DFT results

Formula; Space group; Theory; Result
DyThNi4; Pmmm; r²SCAN; "mean interband contribution to Im ε between 800 and 2500 nm 35.4; mean absorption cross section per unit volume of a small sphere in water at wavelengths from 700 to 1350 nm 4.3 μm² per μm³; mean absorption cross section per unit volume of a small sphere in water at wavelengths from 400 to 700 nm 13.0 μm² per μm³"
Ba3O12Ta4; Im-3m; r2SCAN, from the Fermi surface; mean intraband plasma frequency 3.67 eV